First-principles data

Pbcn MgNb2O6(100) on R3m MoS2(0001) | r²SCAN+rVV10 | interface separation energy: 0.50 J m-2 | closest atomic contact across the interface: 2.54 Å | interface dipole barrier: -0.37 eV
ScAl3N4 (010) (Cm) [wurtzite (11-20)] on a CaCd2As2 (0001) (P-3m1) substrate | r²SCAN+rVV10 | interface separation energy: 1.16 J m-2 | closest atomic contact across the interface: 2.24 Å | interface dipole barrier: -0.52 eV
tungsten monoboride (001) (I41/amd) on a germanium telluride (100) (Fm-3m) substrate | r²SCAN+rVV10 (remark: this method failed a lab check: work of separation) | interface separation energy: 1.70 J m-2
Pd(001) on SrSnO3(001) (orthorhombic perovskite structure) | r²SCAN+rVV10 (remark: this method failed a lab check: a work of adhesion's change between two substrates) | work of interfacial separation per unit area: 1.71 J m-2 | adhesion work (no more than twice the surface energy of the metal): 1.71 J m-2 | wetting angle: 101 deg
zinc telluride (110) (F-43m) on a tantalum(V) nitride (001) (Cmcm) substrate | r²SCAN+rVV10 | interface separation energy: 0.60 J m-2 | closest atomic contact across the interface: 1.97 Å | interface dipole barrier: 0.23 eV
R-3m Ba3V2O8(0001) on P3121 GaPO4(0001) | r²SCAN+rVV10 | interface separation energy: 1.54 J m-2 | closest atomic contact across the interface: 1.85 Å | interface dipole barrier: -3.47 eV
I4/mmm Pt2Si(101) on P42/mnm Ti2N(110) | r²SCAN+rVV10 | interface separation energy: 4.48 J m-2 | closest atomic contact across the interface: 2.49 Å | work function of Pt2Si minus that of Ti2N: 1.61 eV
gallium (001) (Cmce) on a magnesium bromide (0001) (P-3m1) substrate | r²SCAN+rVV10 (remark: this method failed a lab check: work of separation) | interface separation energy: 0.22 J m-2
CuPd (110) on top of Ca-ended calcium stannate (010) | r²SCAN+rVV10 (remark: this method failed a lab check: a work of adhesion's change between two substrates) | work of interfacial separation per unit area: 1.10 J m-2 | adhesion work (no more than twice the surface energy of the metal): 1.10 J m-2 | wetting angle: 116 deg
Cmcm LaRh(001) on Pnma MoO3(100) | r²SCAN+rVV10 (remark: this method failed a lab check: work of separation) | interface separation energy: 3.12 J m-2
vanadium (110) (Im-3m) on a titanium monosilicide (110) (Pnma) substrate | r²SCAN+rVV10 | interface separation energy: 4.22 J m-2 | closest atomic contact across the interface: 2.39 Å | work function of V minus that of TiSi: 0.89 eV
P63/mmc Mg(10-11) on Fm-3m NiO(100) | r²SCAN+rVV10 (remark: this method failed a lab check: work of separation) | interface separation energy: 2.02 J m-2